Simulation summary

## titanium nitride (Ti$_{11}$N$_{13}$) [Fmmm]
DFT (r2SCAN) results
formation energy per atom: -1.8 eV per atom

## Ni$_{7}$CoNSe$_{15}$ [Cm]
DFT (r2SCAN) results
formation energy per atom: -0.2 eV per atom

## magnesium zinc chromium nitride (Mg$_{2}$ZnCrN$_{4}$) [I$\bar{4}$2m]
r2SCAN+rVV10 results
formation energy per atom: -0.7 eV per atom

## Sc-Nb-Fe-Al compound ScNbFeAl$_{3}$ [R3m]
DFT (r2SCAN) results
formation energy per atom: -0.4 eV per atom

## vanadium oxide (V$_{2}$O$_{5}$) [Fdd2]
DFT (r2SCAN) results
formation energy per atom: -2.4 eV per atom
lab value: V2O5 (orthorhombic, Pmmn): formation enthalpy = -1551 kJ/mol (298 K)

## Ta$_{4}$VW$_{2}$SnS$_{2}$ [P4/mmm]
DFT (r2SCAN) results
formation energy per atom: -0.3 eV per atom

## lithium hafnium nitride (Li$_{8}$Hf$_{7}$N$_{12}$) [C2/m]
DFT-LDA results
formation energy per atom: -1.6 eV per atom

## yttrium bismuth indium sulfide (YBiIn$_{2}$S$_{6}$) [Pmn2$_{1}$]
r2SCAN+rVV10 results
formation energy per atom: -1.1 eV per atom

## barium rhodium oxide (BaRh$_{3}$O$_{6}$) [Cmcm]
DFT (r2SCAN) results
formation energy per atom: -1.4 eV per atom

## Rb$_{2}$CaBr$_{2}$F$_{2}$ [I4/mmm]
r2SCAN+rVV10 results
formation energy per atom: -2.9 eV per atom

## MgGe$_{2}$Te$_{2}$ [P$\bar{3}$m1]
r2SCAN+rVV10 results
formation energy per atom: -0.4 eV per atom

## tantalum oxide (Ta$_{2}$O$_{5}$) [C2/m]
r2SCAN+rVV10 results
formation energy per atom: -3.0 eV per atom
lab value: Ta2O5 (phase not stated): formation enthalpy = -2062 kJ/mol

## In4TiO4 [I-4]
r2SCAN+rVV10 results
formation energy per atom: -1.6 eV per atom

## Ti2GeSi3 [Pmma]
DFT (r2SCAN) results
formation energy per atom: -0.5 eV per atom

## NiSb$_{2}$O$_{6}$ [P4$_{2}$/mnm]
hybrid DFT (HSE06) results
formation energy per atom: -1.5 eV per atom

## Pt2AgAu3 [Cmcm]
r2SCAN+D4 results
formation energy per atom: 0.1 eV per atom

## In$_{2}$SiO$_{5}$ [C2/c]
r2SCAN+rVV10 results
formation energy per atom: -2.3 eV per atom

## indium aluminum antimonide (InAl$_{2}$Sb$_{3}$) [Cmc2$_{1}$]
DFT (r2SCAN) results
formation energy per atom: -0.3 eV per atom

## mcbirneyite (Cu$_{3}$V$_{2}$O$_{8}$)
r2SCAN+U results
formation energy per atom: -1.6 eV per atom

## GeSe [Cmcm]
r2SCAN+D4 results
formation energy per atom: -0.2 eV per atom
lab value: GeSe (Pnma): formation enthalpy = -50.3 kJ/mol, or -0.261 eV/atom (298.15 K, fluorine combustion calorimetry)

## Ta3Ni4Si4 [Immm]
DFT (r2SCAN) results
formation energy per atom: -0.6 eV per atom

## sodium lithium bismuth oxide (Na$_{2}$LiBiO$_{4}$) [P2/c]
r2SCAN+rVV10 results
formation energy per atom: -1.6 eV per atom

## cesium copper gold sulfide (Cs$_{2}$Cu$_{3}$Au$_{3}$S$_{4}$) [P$\bar{3}$m1]
r2SCAN+rVV10 results
formation energy per atom: -0.6 eV per atom

## Na$_{9}$Ag$_{3}$BiNb$_{3}$O$_{16}$ [R3m]
DFT (r2SCAN) results
formation energy per atom: -1.9 eV per atom

## Mn$_{5}$GeB$_{2}$ [I4/mcm]
DFT (r2SCAN) results
formation energy per atom: -0.3 eV per atom

## Sr4HfIr2TaO12 [P-1]
DFT (r2SCAN) results
formation energy per atom: -2.7 eV per atom

## KBa7Bi3Te3 [R3]
r2SCAN+rVV10 results
formation energy per atom: -1.5 eV per atom

## Ba$_{4}$Sr$_{5}$B$_{6}$N$_{12}$ [P$\bar{4}$3m]
DFT (r2SCAN) results
formation energy per atom: -1.3 eV per atom

## GeSi11C12 [P31m]
r2SCANh results
formation energy per atom: -0.3 eV per atom

## LiPb$_{3}$SiSe$_{4}$I$_{3}$ [P6$_{3}$]
hybrid DFT (HSE06) results
formation energy per atom: -0.7 eV per atom

## Ca7Mn16ZnAs16 [P3m1]
DFT (r2SCAN) results
formation energy per atom: -0.8 eV per atom

## barium calcium cobalt silicide (BaCaCo$_{2}$Si$_{2}$) [Pmma]
DFT (r2SCAN) results
formation energy per atom: -0.4 eV per atom